We ran HSE06 on interstitial W in wurtzite GaN (P63mc) (charge +2, spin 1, about Cs symmetry, nucleus: Ga with 4 N at 1.89 to 2.05 Å and 1 Ga at 2.62 Å, 3.25 Å from the atom with the most spin, mean of 2 alike) (remark: the isotropic part lacks core polarization) and found that its isotropic ⁶⁹Ga hyperfine coupling a is 32.8 MHz and its axial ⁶⁹Ga hyperfine coupling b (A∥ = a + 2b) is 1.56 MHz. We ran HSE06 on Al on Ga's site next to Mg on Ga's site in β-Ga2O3 (C2/m) (charge 0, spin 1/2, on the Ga site with 6 O at a mean 2.00 Å and the Ga site with 6 O at a mean 2.00 Å, about C1 symmetry, nucleus: Ga with 4 O at 1.81 to 1.93 Å, 1.93 Å from the atom with the most spin) (remark: the isotropic part lacks core polarization) and found that its isotropic ⁶⁹Ga hyperfine coupling a is -72.9 MHz and its axial ⁶⁹Ga hyperfine coupling b (A∥ = a + 2b) is 2.10 MHz.